{"formula": "HfTiZnGa", "sg": "#119", "xc": "r²SCAN+SOC", "N(E) within ~0.2 eV of EF [states/eV per atom]": 0.732, "mean carrier speed at the Fermi energy [10⁵ m/s]": 3.441}
{"formula": "eta-Ti3N2", "xc": "GGA-PBEsol", "N(E) within ~0.2 eV of EF [states/eV per atom]": 0.529}
{"formula": "Ca2HfZrSbP3", "sg": "#6", "xc": "DFT-LDA", "N(E) within ~0.2 eV of EF [states/eV per atom]": 0.192}
{"formula": "Zr5CN4", "sg": "P-6m2", "case": "on the lattice of Nb5CN4", "xc": "SCAN", "N(E) within ~0.2 eV of EF [states/eV per atom]": 0.519}
{"formula": "Ni2CuGa3", "sg": "P-3m1", "case": "on the lattice of Ni2CuAl3", "xc": "r2SCAN meta-GGA", "N(E) within ~0.2 eV of EF [states/eV per atom]": 0.276}
{"formula": "Y2MnCo2", "sg": "#71", "xc": "PBEsol+SOC", "N(E) within ~0.2 eV of EF [states/eV per atom]": 1.123, "max. atomic spin moment ms [μ_B]": 2.434, "magnitude of the largest atomic orbital magnetic moment [μ_B]": 0.013}
{"formula": "Pb2SnGeP4", "sg": "I-4", "case": "on the lattice of Cd2SnGeP4", "xc": "SCAN", "N(E) within ~0.2 eV of EF [states/eV per atom]": 0.287}
{"formula": "Zr4AuAg", "sg": "P4/mmm", "xc": "HSE06 hybrid DFT", "N(E) within ~0.2 eV of EF [states/eV per atom]": 0.363}
{"formula": "Li2PtGa", "sg": "#216", "xc": "optB88-vdW", "N(E) within ~0.2 eV of EF [states/eV per atom]": 0.347, "mean carrier speed at the Fermi energy [10⁵ m/s]": 8.437}
{"formula": "LaAlSn", "sg": "#187", "xc": "DFT-LDA", "N(E) within ~0.2 eV of EF [states/eV per atom]": 0.205}
{"formula": "PrFeSi", "sg": "#129", "xc": "PBEsol+SOC", "N(E) within ~0.2 eV of EF [states/eV per atom]": 2.366, "max. atomic spin moment ms [μ_B]": 1.814, "magnitude of the largest atomic orbital magnetic moment [μ_B]": 1.195}
{"formula": "Al5N4Sb", "sg": "I-4m2", "xc": "HSE06 hybrid DFT", "N(E) within ~0.2 eV of EF [states/eV per atom]": 0.183}
{"formula": "Ir2In2B", "sg": "#71", "xc": "AM05", "N(E) within ~0.2 eV of EF [states/eV per atom]": 0.320}
{"formula": "Sc2PBi", "sg": "#194", "xc": "WC", "N(E) within ~0.2 eV of EF [states/eV per atom]": 0.518}
{"formula": "Pd5AuIn2", "sg": "#139", "xc": "r2SCAN meta-GGA", "remark": "doubtful: the average over energy may be far from the value at the Fermi level itself, and can even change the other way", "N(E) within ~0.2 eV of EF [states/eV per atom]": 0.433}
{"formula": "La2GaAl2Ge", "sg": "P-6m2", "case": "+1% biaxial strain in the (0001) plane, other dimensions held", "xc": "GGA-PBEsol", "N(E) within ~0.2 eV of EF [states/eV per atom]": 0.450, "strain energy [meV per atom]": 2.970, "⟨σ∥⟩ (tension positive) [GPa]": 1.973}
{"formula": "Ni2Sn", "sg": "#59", "xc": "AM05", "N(E) within ~0.2 eV of EF [states/eV per atom]": 0.481}
{"formula": "Au3Cu", "sg": "#221", "case": "under +1.2% shear between [110] and [001]", "xc": "WC", "remark": "doubtful: the k-mesh, or the interpolation on it, may be too coarse", "N(E) within ~0.2 eV of EF [states/eV per atom]": 0.321, "mean carrier speed at the Fermi energy [10⁵ m/s]": 8.377}
{"formula": "Y2TiNbSi2", "sg": "#115", "xc": "r²SCAN+D3(BJ)-ATM", "remark": "doubtful: the cells may be in different spin or electronic states, so their differences needn't come from the stated change", "N(E) within ~0.2 eV of EF [states/eV per atom]": 0.635}
{"formula": "La2Sc3P4As", "sg": "#44", "case": "under biaxial strain of +0.8% in the (010) plane", "xc": "SCAN", "N(E) within ~0.2 eV of EF [states/eV per atom]": 0.079}
{"formula": "HfTaB4", "sg": "#47", "case": "constrained to the HfZrB4 lattice", "xc": "WC", "N(E) within ~0.2 eV of EF [states/eV per atom]": 0.257}
{"formula": "RuB2", "sg": "#59", "case": "under biaxial strain of -0.5% in the (100) plane", "xc": "r²SCAN+SOC", "N(E) within ~0.2 eV of EF [states/eV per atom]": 0.197, "strain energy [meV per atom]": 0.974, "⟨σ∥⟩ (tension positive) [GPa]": -3.367}
{"formula": "Y3PdIn2Al3", "sg": "#189", "xc": "DFT-LDA", "N(E) within ~0.2 eV of EF [states/eV per atom]": 0.301}
{"formula": "Cu3Zn", "sg": "#187", "xc": "rMS-RPBEl", "N(E) within ~0.2 eV of EF [states/eV per atom]": 0.302, "mean carrier speed at the Fermi energy [10⁵ m/s]": 9.790}